HSE06 on r²SCAN geometries predicts that a Ga atom (bonded to 4 O; 3.16 Å from the defect) at an O vacancy (charge +2; the missing O was bonded to 1 In and 2 Ga; nearest metals Ga at 1.9 Å, Ga at 2.2 Å, In at 2.7 Å, Ga at 3.2 Å and Zn at 3.5 Å) in amorphous InGaZnO4 of low density (5.24 g/cm³) (remark: such values missed their lab check; a learned potential made the glass) has a ⁷¹Ga quadrupole coupling constant (C_Q) of 13.1 MHz.